metallic rhodium (Fm-3m, #225) was studied in r2SCAN (remark: not checked against measurements), where its ballistic conductance per cross-sectional area of the bulk crystal for [011] transport at 300 K equals 2.31 ×10¹⁵ S/m².
Within ωB97M-V with measured sublimation enthalpies, the reaction Ru(dmbd)(CO)3(g) + H2(g) → Ru(s) + 3 C2H4(g) + 3 CO(g) (dmbd: 2,3-dimethylbutadiene) (remark: this method missed its lab check) is found to have a ΔHr at 298 K of 2.51 eV.
wurtzite GaN with 12.5% Ca and 12.5% Hf on the cation sublattice (zero stress, single Ga36Ca6Hf6N48 SQS, homogeneous polarization switching via the nonpolar h-BN-like phase) was studied in r²SCAN+rVV10 (remark: not checked against measurements), where its ΔEsw (switching barrier) equals 278.3 meV per formula unit, its relative energy of the reversed state (initial state = 0, dopants not redistributed) equals -3.2 meV per formula unit and its spontaneous polarisation along c, taken as half the switched charge equals 118.6 μC cm⁻².
Within HSE06 ΔSCF on r²SCAN+rVV10 geometries, an O atom (bonded to 2 Si of the surface) of reacted N2O (split into N2 (with no bond to the surface) and O (on Si)) on dimerized Si(100) (2×1) with a monolayer of H, one on each dimer atom (0.85 nm⁻² coverage) (remark: other products may be lower) is found to have an O 1s binding energy (referenced to the vacuum level of the adsorbate-free surface, calibrated to one measured line) of 535.90 eV.
Within ωB97M-V/SMD//B3LYP-D4, the intermediate in the aqueous cleavage of the Si-O bond of Si(OH)2-O in the ring Si(OH)2O(SiH2O) (a cluster model of strained SiO2) by HF (3 further explicit waters, etchant at 1 mol/L, associative path; at this point: adduct) is found to have a Si-O Wiberg bond order (bond to the leaving group) of 0.44, a q_IAO(central Si) of 1.91 e, an IAO partial charge of the leaving oxygen atom of -1.00 e and a Wiberg index of the Si–F bond just formed of 0.53.
the reaction CH3NCH2* → CH2NCH2* + H* on N/Ti-terminated TiN(100) was studied in r²SCAN+rVV10//rev-vdW-DF2 (remark: the same calculation in rev-vdW-DF2 missed its lab check), where its barrier height from the adsorbed reactant to the transition state equals 0.76 eV and its apparent activation barrier, referenced to the gas-phase reactant equals -0.40 eV.
An In atom (bonded to 5 O; 2.72 Å from the defect) at interstitial H (charge -1; as H on metal; nearest metals Zn at 1.6 Å, Zn at 1.8 Å, In at 2.7 Å, In at 2.7 Å and Zn at 3.2 Å) in amorphous InGaZnO4 (a-InGaZnO4) was studied in HSE06 on r²SCAN geometries (remark: such values missed their lab check, which had only other elements; a learned potential made the glass; usually not the lowest form at this charge; includes a lasting rearrangement of the glass), where its indium-115 quadrupolar coupling C_Q equals -201 MHz.
P at the Al position (P_Al) in alpha-aluminium oxide (R-3c, #167) (in the q = -4 charge state) was studied in r2SCAN (remark: such values missed their lab check), where its initial-state O 1s core-level shift ΔEB with respect to the perfect crystal for the atom at 2.9 Å from the defect centre equals -2.38 eV, its O 1s binding energy shift from the defect-free crystal in the initial-state approximation, for one atom 3.0 Å from the defect centre (lower value of 2 site types at this distance) equals -2.44 eV, its initial-state ΔEB(O 1s) w.r.t. perfect crystal (one atom at r = 3.0 Å from defect center, higher-valued of 2 site types at this r) equals -1.07 eV and its initial-state O 1s core-level shift ΔEB with respect to the perfect crystal for the atom at 4.8 Å from the defect centre equals -2.17 eV.
Within r²SCAN+rVV10, the band of the symmetric N-H stretch of weakly hydrogen-bonded NH2 bonded to Si (the higher in wavenumber of 2 such; 3 modes per cell) at the reacting site before the step N-H* + HfCl4 → N-HfCl3* + HCl on (101) facet of SiO2 (α-cristobalite) terminated by NH2 at an areal density of 4.9 nm⁻² (cell area 1.6 nm²) (remark: such values missed their lab check in r2SCAN+rVV10; one of several forms of this termination) is found to have a harmonic freq. (intensity-weighted avg.) of 3460 cm⁻¹ and a harmonic freq. (deuterated, H → D) of 2508 cm⁻¹.
NH3* → NH2* + H* on Co/Si-terminated CoSi2(110) was studied in harmonic transition-state theory on RPBE//rev-vdW-DF2, where its decadic logarithm of the forward rate coefficient in s⁻¹ at 200 °C equals 1.1, its decadic logarithm of the forward rate coefficient in s⁻¹ at 300 °C equals 3.0, its decadic logarithm of the forward rate coefficient in s⁻¹ at 400 °C equals 4.4, its base-10 logarithm of the per-site reverse rate constant in s⁻¹ at 300 °C and unit coverages equals 2.3 and its log10 of the fraction of gas-phase collisions with the surface that lead to reaction at 300 °C equals -7.5.
Within PBEsol + transition-state theory with r²SCAN vibrations, Si vacancy in TiSi2 (Fddd) (with a the shortest axis and c the longest) (remark: the same calculation in r2SCAN missed its lab check on diffusion in compounds) is found to have a log10 of the defect diffusion coefficient along the a axis in cm²/s at 300 °C of -6.7.
Within r²SCAN+rVV10, the clean NiAl(110) surface with an adsorbed Ru_2 cluster (most stable 3D or vertical isomer) is found to have a min. d(Ru–Ru), intracluster of 2.20 Å, a closest contact with a surface Ni atom of 2.32 Å, a cluster net charge from Bader analysis of -0.93 e, a ms of the cluster (Hirshfeld, net) of 3.6 μB and an energy to detach the cluster from the support with its shape held frozen (positive if bound) of 4.20 eV.
Si–O bond scission in Si(OH)3-OSiH3, a molecular model of SiO2, via acidic hydrolysis with H3O⁺ in water (extra explicit waters: 3, etchant: 1 M, mechanism: associative) was studied in PBE0-D3(BJ)/SMD//B3LYP-D4 (remark: this method missed its lab check; the change with temperature is unreliable; probably too high, as the hydronium must stay beside the bond), where its base-10 logarithm of the per-bond Eyring rate in s⁻¹ at 80 °C and an etchant concentration of 1 mol L⁻¹ equals -1.6 and its base-10 logarithm of the per-bond Eyring rate in s⁻¹ at 160 °C and an etchant concentration of 1 mol L⁻¹ equals -0.8.
Within r²SCAN+rVV10, XeF2 on amorphous Si3N4 (4.3 NH2 and 4.3 NH per nm²) (0.86 intact molecules per nm²) (remark: one small patch, and a learned potential made the glass; the surface is metastable, as it has a lower form; at best metastable, as a reacted form is lower in r2SCAN+rVV10) is found to have a closest-contact distance between adsorbate F and surface H atoms not bonded to each other of 2.22 Å and a largest change in xenon-fluorine bond length on adsorption of 0.014 Å.
CF3/W(110) was studied in RPBE//rev-vdW-DF2 (remark: the same calculation in rev-vdW-DF2 missed its lab check; some starts fell apart, so it may be short-lived), where its formation energy taking HF(g), CH4(g) and H2(g) as reference states equals 2.89 eV.
The reaction [C4H9S]* + HfCp(NMe2)3 → NMe2* + [C4H9S]Hf(C5H5)(NMe2)2* (HfCp(NMe2)3 = (cyclopentadienyl)tris(dimethylamido)hafnium) at a full inhibitor layer of diethyl sulfide (bound by Et2S → C4H9S* + ½ H2; 2.7 per nm²) on bare Cu(111) surface (1.48 nm² supercell) was studied in r²SCAN+rVV10 (remark: an unconfirmed saddle), where its Bader net atomic charge of the reacting Cu at the saddle point equals 0.21 e, its Bader net atomic charge of the reacting S at the saddle point equals -0.21 e, its Bader net atomic charge of the reacting Hf at the saddle point equals 2.27 e and its Bader net atomic charge of the reacting N at the saddle point equals -1.14 e.